First-principles data

ordered PtSe₀.₂₅S₁.₇₅ (#6) | TM (remark: doubtful: it includes the strain energy of another functional's geometry) | ΔH_mix relative to PtS₂ (R3̄m) and PtSe₂ (R3̄m) 2.900 meV/atom